At the DD-PBE0 on HSE06 geometries level, the Pd_Zr defect in m-zirconium(IV) oxide (charge +1, spin 1/2, about C1 symmetry, nucleus: Zr with 7 O at 2.03 to 2.39 Å, 2.39 Å from the atom with the most spin) (remark: hardly checked against measurements for such a metal; a lower, rearranged state exists; the isotropic part is numerically unsure by about 3 MHz; the isotropic part lacks core polarization) shows a ⁹¹Zr Fermi contact term A_iso of 6.75 MHz.
At the ωB97X-D3(BJ) level, the transition state of the gas-phase ligand exchange SiH2Br2 + SiH4 → SiH3Br + SiH3Br (singlet PES) shows a magnitude of ν_imag of 216 1/cm, a silicon–silicon distance for the additional bond joining the two reactants of 2.85 Å, a Mayer bond index of the additional Si–Si bond between the reactant fragments of 0.23 and a Hirshfeld partial charge summed over the first reactant's atoms of -0.13 e.
According to DD-PBE0 on HSE06 geometries, the Sc_Hf-F_O complex in monoclinic hafnium(IV) oxide [P2₁/c] (charge +1, spin 1/2, on the O site with 3 Hf at a mean 2.08 Å, about C1 symmetry, nucleus: Hf with 7 O at 2.04 to 2.23 Å, 2.23 Å from the atom with the most spin) (remark: the isotropic part lacks core polarization) has an isotropic hyperfine coupling constant of ¹⁷⁷Hf of -14.2 MHz and a ¹⁷⁷Hf dipolar HFC A_dip (A∥ = A_iso + 2A_dip) of -0.62 MHz.
According to HISS, an Al vacancy near the interface of Si₃N₄ on polar Al₀.₂₅Ga₀.₇₅N surfaces (in Al₀.₂₅Ga₀.₇₅N, 1.4 Å from interface 2 (Al₀.₂₅Ga₀.₇₅N (0001̄), N face, against Si₃N₄), 4 N neighbours) (remark: one site in one model; includes a wider rearrangement of the stack; the same calculation in HSE06 missed its lab check) has an effective U for charge state +2 of -0.26 eV.
According to r2SCAN on HSE06 geometries, the Sn_Ga-Fe_Ga complex in wurtzite gallium mononitride (charge 0, spin 2, about Cs symmetry, nucleus: N with 2 Ga at 1.92 Å, 1 Sn at 2.00 Å and 1 Fe at 2.10 Å, 2.1 Å from the atom with the most spin) (remark: in a test radical the isotropic part was over 25% off the all-electron value) has an isotropic part of the nitrogen-14 hyperfine tensor of 5.38 MHz and a ¹⁴N anisotropic hyperfine constant b (A∥ = a + 2b) of 0.66 MHz.
At the BEEF-vdW on rev-vdW-DF2 geometries level, an ordered monolayer of the thiol C6H6S (R-SH → RS* + ½ H2, R = phenyl) on Rh(111) (clean surface) (remark: not checked against measurements; a small difference, which magnifies errors; at one density or more, a ring has leant over, and binds through its carbons) shows a ΔE per added molecule (3.22 → 4.02 molecules/nm², ΔE < 0 favorable) of -1.3 eV and a ΔE per added molecule (4.02 → 4.60 molecules/nm², ΔE < 0 favorable) of -2.5 eV.
At the r2SCAN on HSE06 geometries level, the Ta_Hf-La_Hf complex in ordered Hf₀.₅Zr₀.₅O₂ [Pc] (polar o-phase, (001) planes stacked Hf/Zr/Hf/Zr, q = -1, spin state S = 1/2, local symmetry ~C1) shows a net unpaired spin on all hafnium atoms combined of 0.01 electrons, a net unpaired spin on all lanthanum atoms combined of 0.01 electrons, a net unpaired spin on all oxygen atoms combined of 0.24 electrons, a net unpaired spin on all tantalum atoms combined of 0.63 electrons and a net unpaired spin on all zirconium atoms combined of 0.12 electrons.
At the DD-PBE0 on HSE06 geometries level, interstitial Pt in 4H-SiC [P63mc] (4H polytype, charge +1, spin 1/2, about C1 symmetry, nucleus: C with 3 Si at 1.79 to 2.17 Å and 1 Pt at 1.93 Å, with the most spin) shows an isotropic HFCC for ¹³C of 73.2 MHz, a dipolar part of the ¹³C hyperfine interaction, (A∥ − A_iso)/2 of 44.2 MHz and a spin density integrated over the atom's Voronoi cell of 0.473 electrons.
At the r²SCAN level, an O atom (bonded to 1 In and 3 Zn at 1.99 to 2.11 Å) in amorphous In-Zn oxide (In:Zn = 1:2) (defect-free, quenched sample 4) (remark: such values missed their lab check; a learned potential made the glass; the sign means little, as η is near 1) shows a C_Q(¹⁷O) of 2.65 MHz and an electric-field-gradient (EFG) asymmetry η of 0.99.
According to optB86b-vdW on r2SCAN geometries, the Hf_Si defect in trinickel silicide (Ni₃Si) [Pm3̄m] (remark: not checked against measurements) has a Hf impurity formation energy, referenced to bulk Hf and bulk Si of 0.31 eV.
According to HISS, substitutional Sn on an In site with added F near the amorphous HfO₂/amorphous In₂O₃ interface (at a depth of 6.6 Å in amorphous In₂O₃ from interface 1) (remark: one site in one model; the passivant doesn't stay bonded at the defect; includes a wider rearrangement of the stack; not checked against measurements) has a F binding energy at fixed charge state q = +1 (free-atom reference, positive = bound) of 2.04 eV, a detachment energy of fluorine as a free atom when the Fermi level lies at the valence band edge of amorphous In₂O₃ of 4.92 eV and a binding energy E_b referenced to an isolated F atom, positive for a bound state, for the Fermi level at the middle of the amorphous In₂O₃ band gap of 3.44 eV.
At the GGA-PBEsol level, rutile TiO2 with 1 Mg for Ti and 1 O vacancy in 8 formula units (lowest arrangement found, (110) film clamped to the lattice of MoO2, space group P1) (remark: not checked against measurements; for one orientation of the dopants; the film keeps a shear from its dopants' order) shows an in-plane misfit strain from the basal lattice constant (tensile positive) of 5.12 % and an imposed in-plane lattice strain via the c-axis length (+ = tensile) of -6.73 %.
At the rev-vdW-DF2 + harmonic transition-state theory level, outward migration of fluorine at the Co/Si-terminated (110) surface of CoSi₂ (most weakly bound atom of a 4.9 atoms/nm² F adlayer (4 per cell), the rest remaining adsorbed, from its most stable site at a depth of 2.15–4.3 Å to its most stable subsurface site within 2.15 Å of the surface) (remark: not checked against measurements; metastable, as a structure with another adatom moved lies lower) shows a decadic logarithm of the 200 °C rate coefficient in s⁻¹ of 4.6, a decadic logarithm of the 300 °C rate coefficient in s⁻¹ of 6.1 and a decadic logarithm of the 400 °C rate coefficient in s⁻¹ of 7.1.
According to r²SCAN, an O atom (bonded to 2 Ga and 1 Zn at 1.81 to 2.00 Å) (the higher in coupling of 2 such) in a-GaZnO (Ga:Zn = 5:1) (pristine structure from quench run 8) (remark: such values missed their lab check; a learned potential made the glass) has a C_Q(¹⁷O) of 6.13 MHz and an electric-field-gradient (EFG) asymmetry η of 0.43.
At the r2SCAN+rVV10 level, 2H-WSe₂ (space group P63/mmc) with O replacing 2.08% of the Se atoms (6.7×10²⁰ cm⁻³) (bulk layered material, neutral dopants in a periodic supercell, r2SCAN+rVV10 lattice constants of the pristine host) (remark: not checked against measurements) shows a mean stress-free linear lattice strain of -0.189 %, a stress-free strain along c of 0.180 %, a relative change in lattice parameter perpendicular to c at zero stress of -0.373 %, a dopant lattice expansion coefficient β = (Δa/a)/N of -2.81 Å^3 and a computed lattice-strain contribution to the doping-induced band gap change of 0.012 eV.
According to rev-vdW-DF2, an ordered monolayer of the carboxylic acid C7HF5O2 (R-COOH → RCOO* + ½ H2, R = pentafluorophenyl) on bare Ir(111) (remark: this kind of calculation missed its lab check) has a grafting density giving the lowest per-molecule energy (of 2.62, 3.14 and 3.93) of 3.93 molecules/nm².
At the r2SCAN+rVV10 level, the reaction CH3* + H* → CH4(g) (recombinative desorption) at two bonded surface atoms (Ga-CH3 and As-H) on otherwise clean GaAs(110), strained by +1.5% in its plane (1.39 nm² cell) shows a d(C–H) at the TS (bond formed) of 1.58 Å, a d(Ga–C) at the TS (bond cleaved) of 2.13 Å, a d(As–H) at the TS (bond cleaved) of 1.83 Å and a ν_i(TS), lower bound of 1141 1/cm.
At the rev-vdW-DF2 level, solid Fe(C10H14O2)(CO)3 (C10H14O2 has SMILES CCCC(=O)OC1=CC=CCC1) (molecular crystal, space group P21/c, 4 formula units per primitive cell) (remark: this method missed its lab check on differences between like compounds; this functional's sublimation energies depend on the pseudopotentials) shows a static energy of sublimation ΔE_sub, phonons and molecular vibrations excluded of 111.6 kJ/mol, a Δ_subH at 298 K of 106.3 kJ/mol, a cohesive energy of the crystal relative to unrelaxed molecules of 117.2 kJ/mol and a ΔE_intra (crystal conformation → relaxed gas-phase conformation) of -5.6 kJ/mol.
According to r²SCAN, As at the coincidence interface of Cu(111) with β-Si3N4(0001) (one solute atom per 0.50 nm², matched at 9:1 surface cells, rotated by 0°, Si3N4 strained by -0.3% and -0.3%) (remark: not checked against measurements; an idealized interface, with no sites tried inside the Si3N4) has a ΔE_seg for the most stable segregation site, bulk Cu substitutional reference (negative = attractive) of -0.56 eV.
According to HSE, the Vac_O-La_Al complex in corundum (aluminum(III) oxide) (charge -1, spin 1/2, about C1 symmetry, nucleus: Al with 5 O at 1.85 to 2.08 Å, 2.85 Å from the atom with the most spin) (remark: the isotropic part lacks core polarization) has a ²⁷Al Fermi contact coupling A_iso of 231 MHz and a ²⁷Al dipolar hyperfine coupling b (A_∥ = a_iso + 2b) of 9.31 MHz.
According to r²SCAN, bulk InSb (F-43m) in which 3.12% of the antimony sites are occupied by germanium (impurity density 4.5×10²⁰ cm⁻³) (ordered doping with neutral centers, lattice parameters constrained to undoped r2SCAN+rVV10 values, excluding spin-orbit coupling) (remark: not checked against measurements) has a hole Fermi energy measured down from the top of the valence band of 0.197 eV and a depth of the Fermi level below the CBM of 0.277 eV.
According to RPBE, Ti diffusion along the Σ7 (21-30)[0001] symmetric tilt grain boundary in hcp Ru (remark: the same calculation in r2SCAN missed its lab check) has a segregation energy relative to the most stable site in bulk Ru (negative = favourable) of -0.94 eV.
At the r²SCAN level, tin-doped GeO₂ in the rutile (P42/mnm) structure (Sn on 2.08% of Ge sites, 7.5×10²⁰ Sn atoms per cm³) (periodic dopants in the neutral charge state, lattice vectors of the r2SCAN-relaxed undoped host, spin-orbit effects omitted) (remark: not checked against measurements) shows a number of free carriers per dopant atom in the host bands of 0.00.
According to r²SCAN, an O atom (bonded to 2 In, 1 Ga and 1 Zn; 3.24 Å from the defect) at an O vacancy holding one H (charge -1; as H on metal; the missing O was bonded to 1 In and 2 Ga; nearest metals Ga at 1.7 Å, Ga at 1.8 Å, In at 2.4 Å, Zn at 2.8 Å and Zn at 3.2 Å) in am-InGaZnO₄ (remark: not checked against measurements; a learned potential made the glass; metals trap two of the electrons, and in HSE06 such forms are almost never as stable as charge +1; without the cell's charged background, about 0.2 eV higher per unit of positive charge; with the core hole its sign may differ) has a ΔE_B(O 1s, initial state) with respect to the pristine-film O average of 0.01 eV and an initial-state oxygen 1s core-electron binding energy minus that of the same atom without the defect of 0.05 eV.
According to rev-vdW-DF2, the band of the Si-O stretch of O bonded to Hf and Si (one mode per cell) at the reacting site after the step O-H* + Hf(MeCp)2Me(OMe) → O-Hf(MeCp)2Me* + MeOH on OH-terminated α-cristobalite SiO₂(101) with 4.9 single Si-OH groups per nm² (1.6 nm² surface cell) (remark: the product may have lower forms) has a bond length averaged over the stretching bonds of 1.612 Å.
At the HSE level, N_Si close to the SiO₂–Si(001) interface (8.9 Å into the Si from interface 1, at a site bonded to 4 Si) (remark: one site in one model) shows a net spin polarization N↑ − N↓ in charge state -1 of 0.00 μ_B, a shortest bond distance from the N atom, to a neighbouring Si, charge state -1 of 1.807 Å and an IAO-based partial atomic charge on N at total charge -1 of -1.00 e.
At the PW6B95-D3(BJ)//ωB97X-D3(BJ) level, the gas-phase abstraction Ti(N(CH3)2)3Cp + CH3 → Ti(CH3NCH2)(N(CH3)2)2Cp + CH4 (remark: the same calculation in ωB97M-V missed its lab check on activation energies) shows an enthalpy barrier at 298 K with respect to the free reactants on the doublet potential energy surface of 13.1 kJ/mol.
At the r²SCAN level, substitutional Sn at the Σ9 (221)[11̄0] symmetric tilt grain boundary of fcc Au (coverage of 1 Sn per 0.51 nm² of grain boundary, strained in tension perpendicular to the boundary at 0 K without Poisson contraction, 76-site bicrystal supercell with a smallest lateral dimension of 5.8 Å and boundaries separated by 13 Å) (remark: not checked against measurements; usually a few % past an instability) shows an ideal tensile strength σ_max (peak normal stress) of 8.1 GPa.
At the r2SCAN-D4/SMD//B3LYP-D4 level, the cleavage of the W–O bond by aqueous HF₂⁻ in the WO₂(OH)-OWO₂OH cluster model of WO₃ (2 extra explicit H2O, [etchant] = 1 M, incoming ligand coordinates to the metal first) (remark: this method missed its lab check; includes the metal's uptake of water; the metal may hold too few waters; forms with a further bridge, which can be much lower, were left out) shows a reactant-complex free energy at 25 °C, referenced to the free reactants of -54.5 kJ/mol, a relative Gibbs energy of TS1 (W-F formation, 25 °C, separated reactants taken as zero) of -41.8 kJ/mol, a G_rel of the 1st intermediate (intact bond, new metal-bound group other than H2O, T = 25 °C, referenced to separated reactants) of -72.5 kJ/mol, a ΔG(TS2, W–F formation + H transfer) vs. separated reactants at 25 °C of -64.9 kJ/mol, a free energy of intermediate 2, with the bond unbroken and a new non-aqua ligand on the metal centre, relative to the isolated reactants at 25 °C of -100.7 kJ/mol and a G(product complex) − G(separated reactants) at 25 °C of -76.9 kJ/mol.
According to binary-encounter-Bethe (BEB) theory on G0W0 levels//ωB97X-D3(BJ), gaseous MoO2Cl(OEt) (name: chloro(ethoxo)dioxomolybdenum) (remark: not checked against measurements) has a σ_ion (total, electron impact, 100 eV) of 17.4 Å², a σ_ion (total, electron impact, 200 eV) of 14.4 Å², a σ_ion (total, electron impact, 500 eV) of 8.76 Å² and a σ_ion (total, electron impact, 1000 eV) of 5.38 Å².
At the r2SCAN ΔSCF on r2SCAN+rVV10 geometries level, a C atom (bonded to 3 H and C; one of 2 alike) of intact adsorbed iPrOH on pristine p(2×2)-reconstructed Ge(100) with buckled dimers (surface concentration Γ = 0.78 nm⁻²) (remark: not checked against measurements) shows a C 1s core-level shift (CLS) relative to C bonded to 3 H and C in gas-phase iPrOH, averaged over 2 such atoms of -0.82 eV, an initial-state part of the C 1s shift (relative to C bonded to 3 H and C in gaseous iPrOH, a mean over 2 such atoms) of 0.95 eV and a final-state (screening) part of the C 1s shift (relative to C bonded to 3 H and C in gaseous iPrOH, a mean over 2 such atoms) of -1.77 eV.
According to LAK on r2SCAN geometries, a Ga atom (bonded to 5 O; 3.33 Å from the defect) at an O vacancy (charge 0; the missing O was bonded to 2 Ga and 1 Zn; nearest metals Ga at 1.4 Å, Zn at 1.8 Å, Ga at 2.0 Å, Zn at 3.1 Å and Zn at 3.2 Å) in a-GaZnO (Ga:Zn = 1:1) (remark: such values missed their lab check; a learned potential made the glass) has a C_Q(⁷¹Ga) of -21.9 MHz.